{"compound": "tetragonal Pt₂Si (diplatinum silicide)", "space_group": "#139", "system": "partner: GaN(10-10)", "method": "PBEsol with HSE06's edges", "electron barrier height of the Schottky contact to GaN(10−10) (PBEsol, band edges from HSE06) [eV]": 1.58, "PBEsol p-SBH for a contact to GaN(10−10) with HSE06 band-edge positions [eV]": 1.61}